Calculated properties

the C11b MoSi2(110) / about 10 Å of melt-quenched TaN / C11b MoSi2(110) junction, the lowest in energy of 3 small samples, listed from the bottom up, close-packed rows parallel | LAK + Landauer transport (remark: the same calculation in r2SCAN missed its lab check on sharp joins of pure metals; a learned potential made the glass; sensitive to the cell, as the crystal has few channels) | ASR (area-specific resistance) 19.1 fΩ m² | mean electron reflection probability 66.7 % | conductance per area from the Landauer formula 0.03495 ×10¹⁵ S/m²
dried a-SiO2 slab with a free OH coverage of 1.4 nm⁻² and strained Si exposed at the surface, surface Si atom (bonded to H and 3 O; 1.5 Å below the adsorbate-free surface's top heavy atom) beside reacted SiH4 (split into SiH3 (on O) and H (on Si)), adsorbate coverage of 0.69 per nm² | r²SCAN ΔSCF on r²SCAN+rVV10 geometries (remark: its lab check passed, but had no case like this; one small patch, and a learned potential made the glass; the surface is metastable, as it has a lower form; other products may be lower) | silicon 2p3/2 ionisation energy referred to the adsorbate-free surface's vacuum level after calibration against a single measured line 108.69 eV | Si 2p3/2 core-level shift with respect to the substrate line -0.12 eV | initial-state contribution to the Si 2p3/2 core-level shift relative to the substrate peak -0.07 eV | final-state contribution to the Si 2p3/2 core-level shift relative to the substrate peak -0.05 eV
aqueous-phase reaction of F⁻ with Si(GeH3)2(OH)-H (SiGe cluster model) that breaks the Si-H bond, microsolvated by 3 extra waters, 1 mol/L etchant, associative route | ωB97M-V/C-PCM//B3LYP-D4 (remark: this method missed its lab check; the change with temperature is unreliable; rough, as its top isn't a saddle) | log10(k_Eyring/s⁻¹) per bond at 80 °C with 1 mol/L etchant -1.0
bare, unpassivated (110) RuAl, surface Ru atom (bonded to H, 6 Al and 4 Ru; level with the adsorbate-free surface's top heavy atom) beside intact adsorbed SiH3(NiPr2), adsorbate coverage of 1.00 per nm² | r²SCAN ΔSCF on r²SCAN+rVV10 geometries (remark: its lab check passed, but had no case like this; at best metastable, as a reacted form is lower) | Ru 3d5/2 core-level shift with respect to the substrate line -0.04 eV | initial-state contribution to the Ru 3d5/2 core-level shift relative to the substrate peak 0.08 eV | final-state contribution to the Ru 3d5/2 core-level shift relative to the substrate peak -0.12 eV
gas-phase reaction TaF3Cl2 → TaF2Cl2 + F | a collision-limit estimate on ωB97M-V//PBE0-D3(BJ) (remark: not checked against measurements) | upper-bound log10 k(p→∞) at 200 °C, with k in s⁻¹ -42.4 | upper-bound log10 k(p→∞) at 300 °C, with k in s⁻¹ -32.0 | upper-bound log10 k(p→∞) at 400 °C, with k in s⁻¹ -24.6
adsorbed Si(CH3)3(OH) on Mo(110) | rev-vdW-DF2 | change in zero-point energy upon adsorption 0.01 eV | net QTAIM charge on the adsorbate -0.05 e | adsorbate-induced work function change, one adsorbate per 1.12 nm² -0.98 eV | upper end of the adsorbate's harmonic vibrational spectrum 3494 cm^-1
Ge-doped InGaZnO4 (R3m, 11.1% of In sites substituted, 1.4×10²¹ cm⁻³), periodically doped crystal, Ga and Zn segregated by layer, neutral dopants, cell held at the pristine r2SCAN size and shape, no spin-orbit interaction | DFT (r2SCAN) (remark: not checked against measurements) | number of free electrons per dopant atom 1
Se + Te system (two neutral atoms in free space), classical trajectories on the repulsive branch of the lowest potential curve found, Se impinging on stationary Te, laboratory impact energy | scalar-relativistic r²SCAN (remark: not checked against measurements) | Sn at 162 eV 385 eV Å² | Sn at 486 eV 722 eV Å² | Sn at 1619 eV 1340 eV Å² | Sn at 4857 eV 2100 eV Å²
gas-phase reaction [Zn(NH2)2]2 → 2 Zn(NH2)2 | PBE0-D3(BJ) (remark: not checked against measurements) | ΔH_298K of dissociation 137.9 kJ/mol | reaction entropy ΔSr (298 K, 1 bar) 178 J/(mol K)
amorphous mixed oxide of indium, gallium and zinc in the atomic proportions 2:1:2, Zn atom (bonded to 5 O; to 4 O without the defect; 3.77 Å from the defect) at interstitial H (charge -1; as a hydroxyl; nearest metals Zn at 2.3 Å, In at 2.5 Å, Zn at 2.5 Å, In at 2.6 Å and Ga at 2.7 Å) | DFT (r2SCAN) (remark: not checked against measurements; a learned potential made the glass; it may ionize in a larger cell; metals trap two of the electrons, and in HSE06 such forms are almost never as stable as charge +1; includes a lasting rearrangement of the glass; without the cell's charged background, about 0.2 eV higher per unit of positive charge; with the core hole its sign may differ) | initial-state Zn 1s core-level shift (CLS) from the mean Zn binding energy in the defect-free film -0.07 eV | initial-state chemical shift of the Zn 1s XPS binding energy from the same atom's defect-free value -0.18 eV
yttrium–cerium co-doped tetragonal HfO2 (P42/nmc), on 12.5% and 6.25% of cation sites respectively, with 3.12% of O sites vacant as compensation, 0 GPa, Hf26Y4Ce2O62 quasirandom supercell, single configuration | DFT (PBEsol) (remark: the same calculation in r2SCAN+rVV10 missed its lab check; the tetragonal cell is distorted, and is tetragonal only on average; linear only in small fields; functionals disagree widely) | orientationally averaged static dielectric constant, clamped cell 40.4 | minimum principal value of the static relative permittivity tensor at fixed strain 23.8 | median principal value of the static relative permittivity tensor, constant strain 36.9 | largest principal low-frequency dielectric constant, clamped (fixed strain) 60.6
t-phase ZrO2 (space group P42/nmc) with 6.25 cation% Y and 6.25 cation% Ta, Zr28Y2Ta2O64 SQS supercell, one configuration, matched to the polar phase's (001) plane at 0% biaxial strain, own lowest-energy orientation | r²SCAN+rVV10 | average volume per cation 34.01 Å³ | (σxx + σyy)/2 with z along the plane normal, tensile positive 0.6 GPa
aqueous oxidation of the Si-Si bond of SiH(GeH3)(SiH3)-SiH3 (a cluster model of SiGe) by HO2⁻, 3 extra explicit H2O, [etchant] = 1 M, multistep oxidation, not the lowest path found | ωB97M-V/C-PCM//B3LYP-D4 (remark: this method missed its lab check) | Gibbs free energy of activation ΔG‡ at 25 °C for the greatest climb from the reactants or any previously reached minimum 50.9 kJ/mol
tetragonal (P42/nmc) ZrO2 with Cd on 6.25% of the cation sites and compensating vacancies on 3.12% of the O sites, stress-free, one quasi-random Zr30Cd2O62 cell | r²SCAN+rVV10 (remark: this method missed its lab check) | total energy relative to the ferroelectric orthorhombic phase (Pca21) -11.5 meV per formula unit
one Cu adatom at the triangular-microfaceted B step of the Co(0001) surface | transition-state theory on RPBE (remark: the same calculation in r2SCAN+rVV10 missed its lab check on barriers; only a scale, as the barrier is under 3 kT) | single-path rate of terrace migration by hopping at 25 °C 2.2e+11 s⁻¹ | single-path rate of terrace migration by hopping at 100 °C 3.3e+11 s⁻¹ | single-path rate of terrace migration by hopping at 250 °C 5.2e+11 s⁻¹ | single-path rate of terrace migration by hopping at 400 °C 6.7e+11 s⁻¹
4H-SiC, point defect Ge_C, 4H polytype, hexagonal C site, neutral charge state, defect concentration 1 × 10²⁰ cm⁻³, orientationally averaged | r²SCAN + T-matrix and Boltzmann transport (remark: this method missed its lab check) | relative decrease in lattice thermal conductivity κL at 300 K 57 % | defect contribution to the thermal resistivity at 300 K 3.1 m K/kW
AlB2-type TiB2 [P6/mmm], r2SCAN structure | DFT (r2SCAN) | Fermi velocity averaged over the Fermi surface 6.47 ×10⁵ m/s
tetragonal P4mm BaTiO3(001) slab between two Co-terminated CoAl(001) contacts held at the same potential, 16 cation planes thick, ending in TiO2 below and BaO above, CsCl-type CoAl strained to fit the film, abrupt single-domain model, polarized away from the top interface, at the interface that the polarization points toward | r²SCAN+rVV10 (remark: not checked against measurements) | density of atomic contacts across the interface between film-side Ti and electrode-side Al 6.4 per nm² | minimum d(Ti–Al) across the interface (film Ti, electrode Al) 3.10 Å | mean separation of film Ti and electrode Al atoms in contact across the interface 3.10 Å
Si0.5Ge0.5(100)-2×1 with one H per dimer atom, post-replacement of 4.9 H/nm² with Br, reaction H(surface) + HBr(g) → Br(surface) + H2(g), 1.23 nm² supercell | RPBE//r²SCAN+rVV10 (remark: r2SCAN+rVV10 missed its lab check on metals; one random arrangement of the alloy) | integral reaction energy at this coverage, averaged from zero coverage -0.62 eV | mean differential reaction energy over the coverage step from 3.3 per nm² to this coverage -0.47 eV
polar o-Hf0.5Zr0.5O2 with 3.12% of the cations replaced by Ca and 1.56% of the O sites left vacant as compensation, (111) thin film, in-plane biaxial strain +3%, one Zr16Hf15CaO63 quasirandom supercell, homogeneous ferroelectric switching along the Pbcm path in which O²⁻ penetrates the cation planes | DFT-LDA (remark: not checked against measurements) | energy barrier to polarisation reversal, ΔEb 162.7 meV per formula unit | total energy change on polarization reversal with the dopant configuration frozen -1.4 meV per formula unit | c-axis spontaneous polarization, half the polarization change on switching 72.3 μC cm⁻²
free-standing (010) slab of monoclinic (P21/c) ZrO2 with 6 cation layers, 1 substitutional (NH)_O per 27 Å² of each surface | LDA on r²SCAN+rVV10 geometries (remark: not checked against measurements) | γ_surf (mean of both faces, relative to the crystal and free NH3 and H2O at 0 K) 2.24 J m⁻² | energy measured from bulk monoclinic (P21/c) and reservoirs of free NH3 and H2O at 0 K 623.9 meV per cation | reaction energy relative to the bare film per O replaced by NH, with NH3 consumed and H2O released (negative if favorable) 1.100 eV
3R-MoS2, point defect Co_i | DD-RSH-CAM | shortest Co–S bond length, q = +2 2.39 Å | shortest Co–S bond length, q = +1 2.35 Å
amorphous In-Ga-Zn oxide (In:Ga:Zn = 3:1:2), O atom (neighbours Zn at 2.04 Å (which has 5 O), Zn at 2.05 Å (5 O), In at 2.12 Å (3 O), In at 2.20 Å (6 O); 2.85 Å from the defect) at an O vacancy holding one H (charge 0; as H on metal; the missing O was bonded to 3 In; nearest metals In at 2.0 Å, In at 2.2 Å, In at 2.4 Å, Zn at 3.4 Å and Zn at 3.5 Å) | LAK on r²SCAN geometries (remark: not checked against measurements; a learned potential made the glass; it may ionize in a larger cell; this form is never the stable one in HSE06) | A_iso(¹⁷O) -44.7 MHz | principal ¹⁷O HFCC (smallest in magnitude) -36.3 MHz | intermediate-magnitude principal value of the ¹⁷O hyperfine tensor -36.6 MHz | ¹⁷O hyperfine principal value (largest in magnitude) -61.3 MHz
Y substituting for Al at the (10-14) twin boundary in corundum Al2O3, q = 0, 1 solute atom per 0.67 nm² | hybrid DFT (HSE06) (remark: not checked against measurements; the fracture surfaces are metastable) | Rice-Wang change in cleavage work per impurity atom (negative when embrittling), impurity at its minimum-energy site on either cleaved surface -1.05 eV
clean copper (111) surface, reaction Hf(OiPr)4 → Hf(OiPr)3* + OiPr* (Hf(OiPr)4 = tetraisopropoxohafnium) at a full inhibitor layer of aniline (bound by aniline → C6H6N* + ½ H2; 5.4 per nm²), less one molecule per cell,, 10 Pa gas pressure, 1.48 nm² cell | transition-state theory on rev-vdW-DF2//r²SCAN+rVV10 (remark: not checked against measurements; from a constrained structure, not a true saddle; with estimated vibrations) | log10 k_fwd (k_fwd in s⁻¹, adsorbed reactant) at 250 °C -21.8
Ge-doped polar orthorhombic (Pca2_1) ZrO2 with Ge on 3.12% of the cation sites and uncompensated vacancies on 1.56% of the O sites, mechanically free, single Zr31GeO63 SQS, monodomain, long axis as 1, polarization as 3, sign of P taken from the fluorite reference | DFT (PBEsol) (remark: not checked against measurements) | C44 78 GPa | C55 78 GPa | C66 108 GPa
amorphous Si3N4 with 4.3 NH2 and 4.3 NH per nm², butanethiol adsorbed, 1.16 nm² cell | transition-state theory on r²SCAN+rVV10 (remark: not checked against measurements; one patch of a glass that a learned potential made; the slab has a lower form) | activation energy for molecular desorption from the Arrhenius equation at 250 °C 0.67 eV | log10 of the prefactor of molecular desorption in s⁻¹ at 250 °C 17.4 | log10 of the rate constant for non-dissociative desorption in s⁻¹ at 150 °C 9.4 | log10 of the rate constant for non-dissociative desorption in s⁻¹ at 250 °C 10.9 | log10 of the rate constant for non-dissociative desorption in s⁻¹ at 350 °C 11.9 | log10 of the rate constant for non-dissociative desorption in s⁻¹ at 450 °C 12.7
Co + Te system (two neutral atoms in free space), for the lowest-energy unrestricted determinant found | scalar-relativistic r²SCAN | Nα − Nβ at R = 0.8 Å 1 | Nα − Nβ at R = 0.9 Å 1 | Nα − Nβ at R = 1 Å 1 | Nα − Nβ at R = 1.1 Å 1 | Nα − Nβ at R = 1.2 Å 3 | Nα − Nβ at R = 1.3 Å 3
zinc-blende InP [F-43m], P on In's site, in its lowest form at each charge | hybrid DFT (HSE06) | transition level ε(2+/+) measured from the VBM 0.99 eV | d(ET − EV)/dp, +2/+1 level 17 meV/GPa | pressure coefficient of EC − ε(+2/+1) 72 meV/GPa
Heusler Cu2TiIn [Fm-3m], r2SCAN structure | r²SCAN + Boltzmann transport with a constant mean free path (remark: this method missed its lab check) | Hall carrier concentration nH at 295 K (from the magnitude of the mean RH) 2.78 ×10²² cm⁻³ | Hall-effect mobility at 295 K per nm of carrier mean free path 1.82 cm2/V·s
metal-ferroelectric-metal stack of (001)-oriented Pca2_1 Hf0.5Zr0.5O2 and Rh(001) electrodes at zero bias, 8 cation layers thick, ordered alloy, fcc Rh strained to match the film, abrupt interfaces, single domain, polarization relative to cubic fluorite | r²SCAN+rVV10 (remark: not checked against measurements) | second in-plane principal strain ε2 of the electrode lattice-matched to the film (tension positive) -6.2 % | first principal strain ε1 of the electrode lattice-matched to the film (tension positive) -2.3 %
Ru2Al3 [I4/mmm], point defect Va_Al[0], lowest-energy Al site, referenced to elemental Al | PBEsol on rescaled r²SCAN geometries (remark: not checked against measurements) | E_f 3.15 eV